Calculated properties

We ran PET-MAD-S 1.6 (machine-learned potential) on Sc4Rh8Zn2CdGa [I4/mmm] and found that its enthalpy of formation is -0.85 eV per atom.
When a sheet of MoVSe2Te2 [Pm] (1 layer) is calculated with r2SCAN+rVV10, the enthalpy of formation is -0.44 eV per atom.
We ran DFT-r2SCAN on Al₃Pd₂IrY₃ [P-62m] and found that its enthalpy of formation is -0.95 eV per atom.
We ran DFT-PBEsol on PtCo3Al4 [Im-3m] and found that its enthalpy of formation is -0.67 eV per atom.
When SrCaZnAs2 [Cmc21] is calculated with DFT-PBEsol, the enthalpy of formation is -1.01 eV per atom.
When InAlCu₄S₆ [Cm] is calculated with DFT-HSE06, the enthalpy of formation is -0.56 eV per atom.
When In₅PAs₂Sb₂ [I-4m2] is calculated with TM (remark: doubtful: it includes the strain energy of another functional's geometry), the enthalpy of formation is -0.08 eV per atom.
When Sn₃In₅Au₃Cu [Cm] is calculated with DFT-HSE06, the enthalpy of formation is -0.16 eV per atom.